When AgSbO2 (space group C2/c) is calculated with MACE-MPA-0 (machine-learned potential) (remark: doubtful: it relaxed to a cell whose proportions differ from the given one's by over 8%), the volume is 19.0 Å³/atom.

We ran HSE06 on Hf5Ni (space group P4/mmm) and found that its calculated band gap is 0.00 eV.